Computed values

At the r2SCAN level, the (111) surface of InP in F-43m (20.5 Å slab, with a stepped cut in a cell of 8.35 × 8.35 Å at 60°, on one of the slab's two faces, for the P atom 1.29 Å below the outermost atom) (remark: may depend on the slab's thickness) shows a partial charge from Bader analysis of -0.94 e and a shortest phosphorus-indium distance of 2.594 Å.
According to r2SCAN, an O atom (bonded to 4 Zn; 2.97 Å from the defect) at an O vacancy (charge 0; the missing O was bonded to 1 Ga and 2 Zn; nearest metals Zn at 1.6 Å, Zn at 1.6 Å, Ga at 1.6 Å, Zn at 3.3 Å and Zn at 3.4 Å) in amorphous Ga-Zn mixed oxide with a molar Ga-to-Zn ratio of 1:2 (remark: not checked against measurements; a learned potential made the glass; with the core hole its sign may differ) has an initial-state ΔBE(O 1s) vs. the O mean in the defect-free film of -0.01 eV and a defect-induced initial-state shift in the O 1s binding energy of the same atom of -0.25 eV.
At the HSE06 level, the Hf–Zr complex (HfY–ZrY) in cubic yttria in No. 206 (charge +1, spin 1/2, on the Y site with 6 O at a mean 2.28 Å and the Y site with 6 O at a mean 2.28 Å, about C1 symmetry, nucleus: O with 1 Zr at 2.26 Å and 3 Y at 2.28 to 2.36 Å, 2.26 Å from the atom with the most spin) shows an isotropic ¹⁷O HFCC of -13.0 MHz, a ¹⁷O dipolar hyperfine coupling T (A∥ = a_iso + 2T) of -1.47 MHz, a nuclear quadrupole coupling constant of ¹⁷O of -1.63 MHz, a η of 0.36, an atomic spin population (Voronoi partitioning) of 0.014 electrons and a s-projected spin magnetization within the atom's PAW sphere of 0.001 electrons.
According to RPBE//r²SCAN+rVV10, the reaction O-SiMe3* + [AlMe2(OiPr)]2 → O-Al2Me3(OiPr)2* + SiMe4 (inhibitor's displacement; following O-H* + SiMe3(NMe2) → O-SiMe3* + HNMe2; the grafted Si is bonded to one O of the surface) on hydroxyl-terminated α-Al2O3(0001), 15.3 bridging OH per nm² (1.37 nm² cell) (remark: not checked against measurements) has an adsorption energy before reaction (negative if bound) of 0.49 eV, a reaction energy ΔE, separated reactants → separated products of 0.15 eV, an energy of the separated products relative to the separated reactants, at the best site found of -0.22 eV, a product-complex energy relative to the separated reactants (products adsorbed, not yet desorbed) of 0.66 eV and a desorption energy E_des (gaseous product) of -0.51 eV.
According to binary-encounter-Bethe (BEB) theory on G0W0 levels//ωB97X-D3(BJ), gaseous InH2Et (name: ethyldihydridoindium) (remark: this method missed its lab check) has a peak electron-impact total ionization cross section (TICS) of 11.6 Å².
According to r²SCAN ΔSCF on r²SCAN+rVV10 geometries, a Zr atom (in Cl3Zr; bonded to 3 Cl, and to 2 O of the surface) of the adsorbed product of the step O-H* + ZrCl4 → O-ZrCl3* + HCl on OH/H-terminated Ge(100)-(2×1) (one of each per dimer, all OH on the same side of the dimer row) (coverage 0.78 per nm²) (remark: its lab check passed, but had no case like this; its calibration, in a metal, may not carry over; the product may have lower forms; less sure, as electrons probably drifted into a level that the hole pulls down; less sure for a transition metal in a compound) has an E_B(Zr 3d5/2) (adsorbate-free surface E_vac = 0, calibrated to one experimental line) of 186.48 eV.
According to DD-r²SCAN, the P–O complex (P_Si–O_i) in α-quartz silicon dioxide (net spin 0 μB at charge +1 and 1 μB at charge 0, in a metastable form at charge 0) (remark: a lower electronic state was found; one vibration describes it poorly; from an extrapolated curve; such barriers missed their lab check, and real ones can be far lower) has a classical barrier for electron capture at charge state +1 (configuration-coordinate diagram) of 0.02 eV.
According to harmonic transition-state theory on r²SCAN+rVV10//rev-vdW-DF2, the reaction ScCp2Cl* → Sc(cyclo[CCHCHCHCH])CpCl* + H* on Al/Sc-terminated Al3Sc(111) precovered with 5.4 C2H5 per nm² (2.03 nm² cell) (remark: the same calculation in rev-vdW-DF2 missed its lab check on clean surfaces' barriers; the barrier may be too high, as the path starts above the reactants' lowest state; may be too fast, as any rise to the separated fragments isn't counted) has a log₁₀ of the forward rate constant k_f (s⁻¹) at 200 °C of -7.8, a log₁₀ of the forward rate constant k_f (s⁻¹) at 300 °C of -4.2, a log₁₀ of the forward rate constant k_f (s⁻¹) at 400 °C of -1.7 and a log10 of the reactive sticking coefficient at 300 °C, neglecting site blocking by the layer of -15.8.
At the harmonic transition-state theory on optB88-vdW//rev-vdW-DF2 level, the reaction Ti(N(CH3)2)2Cl2* + SiH3* → Ti(N(CH3)2)2Cl* + SiH3Cl* on Si/Ti-terminated Ti5Si3(0001) (remark: the same calculation in rev-vdW-DF2 missed its lab check on barriers; the program warned about an electronic state; the barrier may be too low, as DFT didn't follow the whole path; the barrier may be far too high, as the path may not begin at the reactant's lowest pose) shows a log10 of the forward rate coefficient in s⁻¹ per surface site at 200 °C, for unit coverages of the reactants of 2.7, a log10 of the forward rate coefficient in s⁻¹ per surface site at 300 °C, for unit coverages of the reactants of 4.5, a log10 of the forward rate coefficient in s⁻¹ per surface site at 400 °C, for unit coverages of the reactants of 5.7 and a lg(k_rev/s⁻¹) at 300 °C, site-normalised, unit coverages of 5.6.
At the PBEsol level, the band of the antisymmetric N-H stretch of weakly hydrogen-bonded NH2 bonded to Hf and Si (the higher in wavenumber of 2 such; one mode per cell) at the reacting site before the step N-HfCl(NH2)2* + NH3 → N-Hf(NH2)3* + HCl (earlier: HfCl4 binds at N-H and loses Cl as HCl, then NH3 replaces the grafted group's Cl with NH2, releasing HCl (twice)) on β-Si3N4(0001) (NH2: 6.0 nm⁻², NH: 6.0 nm⁻²) (1.5 nm² cell) (remark: not checked against measurements) shows an infrared intensity I_⊥ (per cell, field perpendicular to the surface plane) of 10 km/mol.
According to HISS, an O vacancy with added NH near the interface of Al2O3 on GaN(0001) (0.8 Å into the amorphous Al2O3 from interface 1, the Ga face, (0001), of GaN against Al2O3) (remark: one site in one model; not checked against measurements) has a dissociation energy into the defect plus a free NH radical (positive if bound), charge +1 conserved of 4.11 eV, a dissociation energy into the defect plus a free NH radical (positive if bound), charge 0 conserved of 6.33 eV and a binding energy (bound if positive) w.r.t. the free NH radical, n-type limit with E_F at the CBM of GaN of 6.33 eV.
According to optB88-vdW//rev-vdW-DF2, Mo(CH2CHCHCH2)(CH2CHCCH2) on O/Mo(110) at an O precoverage of 8.0 atoms/nm² (1.12 nm² cell) (remark: the same calculation in rev-vdW-DF2 missed its lab check on clean surfaces; the layer rearranges into a higher form than its reference, and a lower one may exist) has a formation energy with Mo(s), CH4(g) and H2(g) as reference states of 7.64 eV.
According to PBEsol, diffusion of the interstitial C along the coincidence interface of NiAl(110) with Ta-terminated WC-type TaN(0001) (matched at 13:20 surface cells, rotated by 16.1°, TaN strained by 1.5% and -0.6%) (remark: the same calculation in r2SCAN missed its lab check; an idealized interface) has a ΔE_seg (reference: same defect in bulk NiAl, negative = segregation favored) of -2.98 eV.
According to r2SCAN, Re_i migration in niobium disilicide (NbSi2) in No. 180 has a μ(Re) at the transition state of 0 Bohr magnetons, a relaxation volume ΔV_rel at the transition state of 23.8 Å³, a nearest rhenium-silicon distance at the transition state of 2.23 Å and a nearest rhenium-niobium distance at the transition state of 2.53 Å.
According to r²SCAN+rVV10, the etch step CH3Cl(g) → CH3 (on 1 As) + Cl (on 1 Ga) (CH3Cl breaking its C-Cl bond) on bare (110)-oriented GaAs substrate (1.35 nm² cell) (remark: charges from the smooth valence density) has a net atomic charge of the reacting Ga in the TS from Bader analysis of 0.81 e, a net atomic charge of the reacting As in the TS from Bader analysis of -0.60 e, a net atomic charge of the reacting C in the TS from Bader analysis of -0.10 e and a net atomic charge of the reacting Cl in the TS from Bader analysis of -0.45 e.
At the r²SCAN+rVV10//rev-vdW-DF2 level, the elementary step HF* → F* + H* over the Si-terminated (021) surface of ZrSi2 (cell axes c < a < b) (remark: the same calculation in rev-vdW-DF2 missed its lab check) shows an activation energy from the adsorbed reactant of 0.02 eV and a transition-state energy referenced to the vapor-phase reactant of -0.48 eV.
At the ωB97M-V/SMD//B3LYP-D4 level, the aqueous cleavage of the Si-Ge bond of Si(GeH3)(OH)2-GeH3 (a cluster model of SiGe) by HF (2 further explicit waters, etchant at 1 mol/L, associative path) (remark: this method missed its lab check; the change with temperature is unreliable; ωB97M-V's barriers for Ge and SiGe are far above those from measured etch rates) shows a Gibbs free energy barrier at 80 °C (largest rise from the reactants or any preceding minimum) of 74.6 kJ mol⁻¹ and a log10 of the Eyring rate constant per bond (s⁻¹) at 80 °C and 1 M etchant of 1.8.
At the r²SCAN ΔSCF on r²SCAN+rVV10 geometries level, an S atom (in O2S; bonded to 2 O) of reacted SO2 (inserted into a surface Si-Si bond) on OH/H-terminated Si(100)-(2×1) (one of each per dimer, all OH on the same side of the dimer row) (coverage 0.85 per nm²) (remark: its lab check passed, but had no case like this; the surface is metastable, as it has a lower form; other products may be lower; less sure, as electrons probably drifted into a level that the hole pulls down) shows an E_B(S 2p3/2) (adsorbate-free surface E_vac = 0, calibrated to one experimental line) of 169.32 eV.
At the HSE06 level, an O dangling bond (backed by one Si) with added F near the interface of SiO2 on Si(001) (model 2) (3.8 Å into the amorphous SiO2 from interface 2) (remark: one site in one model; the passivant doesn't stay bonded at the defect; the defect moves or rebonds away from this site; its depth differs with its charge) shows a total spin magnetisation in charge state -1 of 1 Bohr magnetons, a nearest-neighbour distance of the F atom (F–Si), q = -1 of 1.589 Å, a net atomic charge on the F atom from IAO population analysis, charge state -1 of -0.52 e and a maximum Hirshfeld spin moment on a single atom (Si), charge state -1 of 0.31 Bohr magnetons.
According to r²SCAN on r²SCAN+rVV10 geometries, a C atom (bonded to 2 C and O) of intact adsorbed hexafluoroacetylacetone (enol) on (111)-oriented TiN with one NH on every N site of the next growth layer (coverage 1.08 per nm²) (remark: an idealized termination; a bond of the surface opens) has a C Bader charge (ground state) of 0.44 e, a Bader charge on C in the core-hole state, including the charge of the hole of -0.59 e and a core-hole-induced increase in the adsorbate's Bader electron count (overestimates CT) of 0.67.
According to PBEsol on rescaled r²SCAN geometries, B at a vacancy trap site in tantalum metal (Ta) in No. 229 (vacancies in equilibrium, under 1 bar each of B2H6 and H2, if no compound forms) (remark: not checked against measurements; beyond the dilute limit, so only a formal value) has a base-10 logarithm of the solid solubility of boron at 800 °C in atoms per matrix atom of -1.1.
At the RPBE on rescaled r²SCAN geometries level, the substitutional-interstitial Ru-O pair (Ru on the Al site) in aluminum (Al) in No. 225 (108-site supercell) (remark: not checked against measurements; may not be converged with the k-mesh; only an order of magnitude, with no vibrational entropy) shows a base-10 logarithm of the mass-action constant for pair formation at 100 °C (dilute solution, concentrations per host atom) of 1.5 and a base-10 logarithm of the mass-action constant for pair formation at 400 °C (dilute solution, concentrations per host atom) of 1.3.
At the PBEsol level, 4-atom bismuth cluster on the (111) surface of platinum (unreacted with the surface) (remark: the same calculation in r2SCAN+rVV10 missed its lab check) shows a flat-lying to heaped or upright conversion energy of 2.86 eV.
According to HISS, Hf on Ga's site in zinc-blende GaP in F-43m (net spin 0 μB at charge +1 and 1 μB at charge 0) (remark: such values missed their lab check) has a vertical emission energy for radiative capture of an electron by the defect in charge state +1 of 0.70 eV, an E_abs for electron photoemission to the conduction band from q = 0 (vertical) of 0.91 eV, a vertical emission energy for radiative hole capture at charge state 0 of 1.64 eV and a vertical absorption energy for exciting a valence band electron to the defect at charge +1 of 1.84 eV.
According to r²SCAN+rVV10, a free-standing (010) film of 6 cation layers cut from polar orthorhombic (Pmn21) HfO2 (indexed on a 3.4 × 5.1 × 3.8 Å cell, with 2 H2O taken up on each face per 26 Å² cell) (remark: not checked against measurements) has an avg. M–H2O bond length (surface H2O, bound to 1 cation) of 2.26 Å and an average Bader charge of surface H2O bonded to 1 cation of 0.01 e.
At the harmonic transition-state theory on optB88-vdW//rev-vdW-DF2 level, the reaction (CH3)2NNH2* → CH3N(CH2)NH2* + H* on Ir(111) precovered with 1.9 (MeCp) per nm² (1.61 nm² cell) (remark: the same calculation in rev-vdW-DF2 missed its lab check on clean surfaces' barriers; may be too fast, as any rise to the separated fragments isn't counted) shows a log₁₀ of the forward rate constant k_f (s⁻¹) at 200 °C of 3.7, a log₁₀ of the forward rate constant k_f (s⁻¹) at 300 °C of 5.2 and a log₁₀ of the forward rate constant k_f (s⁻¹) at 400 °C of 6.3.
At the r²SCAN+rVV10 level, Pca2₁ HfO2 with 6.25% Gd on cation sites, compensated by vacancies on 1.56% of O sites (clamped to the polar phase's (111) plane at +1% biaxial strain, in its own lowest orientation, one quasi-random Hf30Gd2O63 cell) shows an ECN of Gd of 6.4, a mean bond distance of Gd to its bonded neighbours of 2.299 Å, an ECN of Hf of 6.6, a mean bond distance of Hf to its bonded neighbours of 2.135 Å, an ECN of O of 3.4 and a mean bond distance of O to its bonded neighbours of 2.140 Å.
At the r²SCAN on HSE06 geometries level, substitutional S on the O site (SO) in HZO (HfZrO4) in No. 7 (polar orthorhombic phase, Hf and Zr in alternate (001) planes, charge +1, spin 1/2, on the O site with 2 Hf and 1 Zr at a mean 2.11 Å, about C1 symmetry, nucleus: Zr with 6 O at 2.03 to 2.35 Å and 1 S at 2.50 Å, 2.5 Å from the atom with the most spin) (remark: this charge is never the stable one; the isotropic part lacks core polarization; in a test radical the isotropic part was over 25% off the all-electron value) shows an anisotropic component (A∥ − A_iso)/2 of the ⁹¹Zr hyperfine tensor of 0.19 MHz.
At the harmonic transition-state theory on RPBE//rev-vdW-DF2 level, the reaction TiCpCl3* → Ti(cyclo[CCHCHCHCH])Cl3* + H* on Al-terminated Al3Ti(110) precovered with 17.1 H per nm² (1.4 nm² cell) (remark: the layer rearranges into a higher form than its reference, and a lower one may exist; the surface itself rearranges; the search may have missed a lower arrangement of the layer; may be too fast, as any rise to the separated fragments isn't counted; the reactant is unbound in this method, so this means little) shows a log₁₀ of the forward rate constant k_f (s⁻¹) at 200 °C of 0.8, a log₁₀ of the forward rate constant k_f (s⁻¹) at 300 °C of 3.0 and a log₁₀ of the forward rate constant k_f (s⁻¹) at 400 °C of 4.5.
At the r2SCAN level, an O atom (bonded to 3 Ga at 1.85 to 1.92 Å) in amorphous Ga-Zn mixed oxide with a molar Ga-to-Zn ratio of 2:1 (defect-free, quenched sample 7) (remark: such values missed their lab check; a learned potential made the glass) shows a C_Q(¹⁷O) of 6.59 MHz and a quadrupole asymmetry parameter η of 0.26.
At the r2SCAN level, an O atom (bonded to 1 In and 3 Zn at 2.00 to 2.31 Å) in amorphous In-Zn mixed oxide with a molar In-to-Zn ratio of 1:3 (defect-free, quenched sample 6) (remark: such values missed their lab check; a learned potential made the glass) shows a C_Q(¹⁷O) of -2.76 MHz and a quadrupole asymmetry parameter η of 0.33.
At the r²SCAN+rVV10 level, CF2 adsorbed on bare Ru(10-10) (coverage 1.09 per nm², intact) (remark: at best metastable, as a reacted form is lower in r2SCAN+rVV10) shows a net atoms-in-molecules (Bader) charge on the adsorbate of -0.58 e and an adsorption-induced work function change of 0.21 eV.